Task: estimate the HSE06 result for Mg2Hg2Se3S (space group Pm).
Answer: volume 26.9 Å³ per atom